DFT results

When W(CO)6 adsorbed on pristine (100) surface of TiN (1.16 nm² surface unit cell) is calculated with r2SCAN+rVV10, the d(C_ads–Ti_surf), shortest is 2.12 Å, the d(O_ads–Ti_surf), shortest is 2.10 Å, the maximum adsorption-induced W–C bond stretching in the molecule is 9 % and the Q_Bader(adsorbate) is -1.32 e.